Simulation summary

When Pt on C's site in 4H-SiC (P63mc) (on the 2a site with 4 Si neighbours at a mean 1.89 Å) is calculated with DD-RSH-CAM (remark: a charge may not be stable), the lowest stable net charge is -1 e.
We ran HSE06 on C_N in 2H-AlN (remark: a further charge may be stable; not checked against measurements) and found that its lowest stable net charge is -1 e.